Computed values

compound, symmetry, case, theory, remark, result
phosphorus-doped oxide (PSG) with 1 P per 8 Si (Si32P4O74 cell), -, "one CO2 molecule, static geometry at the minimum-energy site of one simulation cell, centre 2.78 Å from the closest atom of the guest-free glass, closest contact C···O = 2.82 Å", r2SCAN+rVV10, the glass is a bond-switching model, harmonic wavenumber of the guest with the glass held still (7th highest mode) 70 cm-1; harmonic wavenumber of the guest with the glass held still (8th highest mode) 50 cm-1; harmonic wavenumber of the guest with the glass held still (9th highest mode) 30 cm-1
the gas-phase dissociative ionization e⁻ + NMe2 → MeN=CH2 + H⁺ + 2 e⁻, -, parent molecule: dimethylaminyl radical, CCSD(T)//ωB97X-D3(BJ), not checked against measurements, thermochemical threshold energy at 0 K 15.00 eV
isolated neutral H–Bi diatomic system, -, "collision: head-on, energy: CM frame, electronic state: lowest found", scalar-relativistic MP2, not checked against measurements, distance of closest approach (at 300 eV) 0.3904 Å; distance of closest approach (at 1000 eV) 0.232 Å; distance of closest approach (at 3000 eV) 0.1348 Å
clean Cu(111), -, "reaction Ru(EtCp)2 → C14H17Ru* + H* (by C-H scission; Ru(EtCp)2 = bis(ethylcyclopentadienyl)ruthenium) at a full inhibitor layer of methanesulfonic acid (bound by MeSO3H → CH3SO3* + ½ H2; 5.4 per nm²), less one molecule per cell,, supercell area 1.48 nm², p_gas = 10 Pa", transition-state theory on rev-vdW-DF2//r2SCAN+rVV10, "not checked against measurements; assumes that the H is carried off; the inhibitors move aside, over an unknown barrier; the reference layer relaxed to a lower form; with estimated vibrations", "log10 of the net rate per site in s⁻¹, ignoring competing reactions (150 °C) -12.9; log10 of the net rate per site in s⁻¹, ignoring competing reactions (250 °C) -10.6; log10 of the net rate per site in s⁻¹, ignoring competing reactions (350 °C) -8.9"
the gas-phase ligand exchange WCl5 + SiH2Cl2 → WHCl4 + SiHCl3, -, -, r2SCAN-D4//ωB97X-D3(BJ), not checked against measurements; strong spin-orbit coupling is left out, reaction enthalpy at 298 K -3.0 kJ/mol
scission of surface-bound CH3CC(O)CHC into surface-bound CH3C and CCHCO on Ru(0001), -, -, RPBE//rev-vdW-DF2, not checked against measurements, reaction energy (each species adsorbed separately) -0.71 eV
a free-standing (111) film of 5 cation layers cut from polar orthorhombic (Pca21) HfO2, -, "polar axis c, with 1 HF taken up on each face per 45 Å² cell", one-shot HSE06 on r2SCAN+rVV10 orbitals and geometries, not checked against measurements; sensitive to the arrangement of H; the k-mesh can miss a band edge, ionisation energy (polarization's positive face) 6.30 eV; ionisation energy (polarization's negative face) 8.49 eV; electron affinity (polarization's positive face) 2.00 eV; electron affinity (polarization's negative face) 4.19 eV; computed band gap (counting any surface states) 4.30 eV
"InGaZnO4 (amorphous, low density, 4.75 g/cm³)", -, "In atom (with a share of the trapped electrons; neighbours O at 2.14, 2.16 and 2.19 Å; nearest metal Zn at 2.57 Å; 2.28 Å from the defect) at an O vacancy (charge 0; the missing O was bonded to 1 In, 1 Ga and 2 Zn; nearest metals Zn at 2.1 Å, Ga at 2.2 Å, In at 2.3 Å, Zn at 2.4 Å and Zn at 3.0 Å)", LAK on r2SCAN geometries, "such values missed their lab check, which had only other elements; a learned potential made the glass", quadrupole coupling C_Q of ¹¹⁵In -326 MHz; field-gradient asymmetry η 0.70
amorphous indium gallium zinc oxide with an atomic ratio of In:Ga:Zn = 1:1:2, -, "O atom (bonded to 1 In, 1 Ga and 1 Zn; 2.58 Å from the defect) at an O vacancy holding one H (charge -1; as H on metal; the missing O was bonded to 1 Ga and 2 Zn; nearest metals Zn at 1.6 Å, Zn at 1.9 Å, Ga at 2.0 Å, Zn at 2.9 Å and Ga at 3.3 Å)", LAK on r2SCAN geometries, "such values missed their lab check; a learned potential made the glass; it may ionize in a larger cell; metals trap two of the electrons, and in HSE06 such forms are almost never as stable as charge +1", quadrupole coupling C_Q of ¹⁷O 4.76 MHz
ZnCl2 adsorbed on Rh(111) precovered with 11.9 Zn per nm², -, 1.01 nm² cell, RPBE//rev-vdW-DF2, the same calculation in rev-vdW-DF2 missed its lab check on clean surfaces; the surface itself rearranges; an adsorbed state may be short-lived, adsorption energy (negative if bound) -1.74 eV
gas-phase reaction GeCl(OiPr)3 → GeCl(OiPr)2 + OiPr, -, -, a collision-limit estimate on ωB97M(2)//PBE0-D3(BJ), not checked against measurements, log10 of an upper bound on the high-pressure rate constant in s⁻¹ (200 °C) -22.1; log10 of an upper bound on the high-pressure rate constant in s⁻¹ (300 °C) -14.6; log10 of an upper bound on the high-pressure rate constant in s⁻¹ (400 °C) -9.3
"HNEt2 adsorbed on hydroxylated α-Al2O3(0001), with 15.3 bridging OH per nm²", -, "coverage 0.73 per nm², intact", r2SCAN+rVV10, not checked against measurements, adsorption energy (negative if bound) -0.73 eV
4H-carborundum, -, "F–vacancy complex (F_C–V_C), 4H polytype, charge +2, spin 1/2, on the quasi-cubic site of C and the quasi-cubic site of C, about C1 symmetry, nucleus: C with 4 Si at 1.86 to 1.90 Å, 4.85 Å from the atom with the most spin", r2SCAN on HSE06 geometries, in a test radical the isotropic part was over 25% off the all-electron value, isotropic ¹³C hyperfine coupling a 29.9 MHz; axial ¹³C hyperfine coupling b (A∥ = a + 2b) 5.02 MHz
"hydroxylated α-cristobalite SiO2(101) (single silanols, 4.9 OH/nm²)", -, "reaction O-TaCl4* + H → O-TaCl3* + HCl (ligand's removal by a hydrogen atom; following O-H* + TaCl5 → O-TaCl4* + HCl; the grafted Ta is bonded to one O and one OH of the surface), slab area 1.63 nm² per cell", HSE06-D3(BJ)//r2SCAN+rVV10, -, "lowest unoccupied level of the slab (after the step, with any gaseous product gone, relative to vacuum) -3.15 eV"
the reaction Mo(CH3)Cl* → Mo(CH3)* + Cl* on Mo(321), -, -, harmonic transition-state theory on optB88-vdW//rev-vdW-DF2, the same calculation in rev-vdW-DF2 missed its lab check on barriers, "log10 of the forward rate constant in s⁻¹ (200 °C) 12.4; log10 of the forward rate constant in s⁻¹ (300 °C) 12.4; log10 of the forward rate constant in s⁻¹ (400 °C) 12.5; log10 of the backward rate constant in s⁻¹ (300 °C, per site at unit coverages) 9.7"
amorphous In-Zn-O with In:Zn = 1:1, -, "O atom (bonded to 3 In and 1 Zn; 2.61 Å from the defect) at an O vacancy (charge +2; the missing O was bonded to 2 In and 2 Zn; nearest metals Zn at 2.3 Å, In at 2.5 Å, In at 2.7 Å, Zn at 3.1 Å and Zn at 3.2 Å)", LAK on r2SCAN geometries, such values missed their lab check; a learned potential made the glass, quadrupole coupling C_Q of ¹⁷O 2.24 MHz
"substitutional Ti–Se vacancy complex, with Ti at the Mo site, in freestanding monolayer 2H-MoSe2", -, -, rev-vdW-DF2, such values missed their lab check, transition level above valence band (-1/-2) 1.42 eV; transition level below conduction band (-1/-2) 0.08 eV; transition level relative to the vacuum level (-1/-2) -4.12 eV
gas-phase reaction Ru(tmm)(CO)2 + C6H5OH → RuH(OC6H5)(tmm)(CO)2, -, "second reactant: a molecular model of a phenolic hydroxyl; surface modeled: an oxidised carbon mask, or a resist; tmm: trimethylenemethane", r2SCAN-D4//ωB97X-D3(BJ), not checked against measurements, "activation enthalpy at 298 K (from separated reactants, triplet path) 183.3 kJ/mol"
gaseous RuCl2Br2⁻, -, "quartet, anion of: dibromodichlororuthenium", r2SCAN-D4//ωB97X-D3(BJ), -, electronic energy of the sextet relative to the quartet 0.05 eV; electronic energy of the doublet relative to the quartet 0.52 eV
CHCCH* dissociation into CHC* and CH* on the N/Ti-terminated TiN(100) surface, -, -, harmonic transition-state theory on rev-vdW-DF2, this method missed its lab check on barriers, "log10 of the forward rate constant in s⁻¹ (200 °C) -8.4; log10 of the forward rate constant in s⁻¹ (300 °C) -4.6; log10 of the forward rate constant in s⁻¹ (400 °C) -1.9; log10 of the backward rate constant in s⁻¹ (300 °C, per site at unit coverages) 5.4"
ZrSi2 (zirconium disilicide), Cmcm, "Si vacancy, Wyckoff 4c site of Si, shortest interatomic distance 2.60 Å (to Si)", r2SCAN + defect scattering theory, not checked against measurements, residual resistivity in the dilute limit (averaged over directions) 44.1 μΩ cm per at.%; residual resistivity in the dilute limit (along a) 23.1 μΩ cm per at.%; residual resistivity in the dilute limit (along b) 92.3 μΩ cm per at.%; residual resistivity in the dilute limit (along c) 17.0 μΩ cm per at.%
bare W(110), -, "inhibitor layer of imidazole (bound by imidazole → C3H3N2* + ½ H2), 1.48 nm² cell", optB88-vdW//r2SCAN+rVV10, r2SCAN+rVV10 missed its lab check on layers' densities and losses, reaction energy per added molecule (from 0 to 0.7 per nm²) -2.07 eV; reaction energy per added molecule (from 0.7 to 1.3 per nm²) -2.03 eV; reaction energy per added molecule (from 1.3 to 2 per nm²) -1.99 eV; reaction energy per added molecule (from 2 to 2.7 per nm²) -2.01 eV; reaction energy per added molecule (from 2.7 to 3.4 per nm²) -1.82 eV; reaction energy per added molecule (from 3.4 to 4 per nm²) -1.74 eV
polar orthorhombic (Pca21) Hf0.5Zr0.5O2 with Ti on 6.25% of the cation sites, -, "(111) film at +1% biaxial strain, one quasi-random Hf15Zr15Ti2O64 cell, single domain, axis 1 the long one and 3 along the polarization as counted from fluorite", r2SCAN+rVV10, not checked against measurements, piezoelectric constant e33 -1.98 C/m²; piezoelectric constant e31 -3.18 C/m²; piezoelectric constant e32 -2.32 C/m²; piezoelectric constant e15 -0.56 C/m²; piezoelectric constant e24 0.59 C/m²
IrO2 (iridium dioxide), P4_2/mnm, "bound F–vacancy pair, with the vacancy on the Ir site,, F with 2 Ir and 1 O neighbors, host O shifted to off-lattice positions", r²SCAN, -, vibrational energy ħω of F in the fixed host (lowest of three modes) 26 meV; vibrational energy ħω of F in the fixed host (middle of three modes) 53 meV; vibrational energy ħω of F in the fixed host (highest of three modes) 57 meV
Ti, P63/mmc, Sc on Ti's site at the I2 stacking fault on (0001), r²SCAN, not checked against measurements, "segregation energy (on the site nearest the fault plane, negative if bound) 0.055 eV; segregation energy (on the lowest site near the fault, negative if bound) 0.003 eV"
isolated neutral Zn–Tl diatomic system, -, "lowest-energy state found, with respect to the isolated atoms", scalar-relativistic LDA, "not checked against measurements; lacks spin-orbit coupling, which matters here", interaction energy (1.8 Å apart) 5.237 eV; interaction energy (2 Å apart) 1.671 eV; interaction energy (2.2 Å apart) 0.159 eV; interaction energy (2.4 Å apart) -0.442 eV; interaction energy (2.6 Å apart) -0.632 eV
bare (001) surface of C54-TiSi2, -, "surface Ti atom (bonded to 4 Si, and to O of the adsorbate; 0.2 Å above the adsorbate-free surface's top heavy atom) beside reacted O3 (split into 3 × O (on Si and Ti)), θ = 0.64 nm⁻²", r2SCAN ΔSCF on r2SCAN+rVV10 geometries, "its lab check passed, but had no case like this; the thin slab distorts; the surface is metastable, as it has a lower form; its calibration, in a metal, may not carry over; other products may be lower", "core-level Ti 2p3/2 binding energy (from the Fermi level, calibrated to one measured line) 454.48 eV"
clean Ag(111), -, "ordered monolayer of the thiol C6H5F9S (R-SH → RS* + ½ H2, R = 1H,1H,2H,2H-perfluorohexyl), molecules packed at 3.47 per nm², 1 to a cell", BEEF-vdW on rev-vdW-DF2 geometries, not checked against measurements, work function of the uncoated surface 4.63 eV
the gas-phase dissociative ionization e⁻ + GaCl2(OMe) → GaCl(OMe)⁺ + Cl + 2 e⁻, -, -, CCSD(T)//ωB97X-D3(BJ), not checked against measurements, thermochemical threshold energy at 0 K 12.00 eV
wurtzite ZnO, P63mc, "Pt on Zn's site, charge +1, spin 1/2, about Cs symmetry, nucleus: Zn with 4 O at 1.95 to 2.03 Å, 3.07 Å from the atom with the most spin", PBEsol on HSE06 geometries, "rough, as it's sensitive to the k-mesh; the isotropic part lacks core polarization", isotropic ⁶⁷Zn hyperfine coupling a -1.65 MHz; axial ⁶⁷Zn hyperfine coupling b (A∥ = a + 2b) 0.30 MHz
gas-phase dissociation GaH2Et⁺ → GaH2⁺ + C2H5, -, -, ωB97M-V//ωB97X-D3(BJ), not checked against measurements, dissociation energy at 0 K 1.22 eV
"F2 adsorbed on bare cubic TaN(100), distorted", -, "coverage 0.65 per nm², reacted: split into 2 × F (on Ta), 1 F-F bond opened", r2SCAN+rVV10, "the thin slab distorts; the surface is metastable, as it has a lower form", net Bader charge on the adsorbate's original atoms -1.39 e; work function change on adsorption 0.52 eV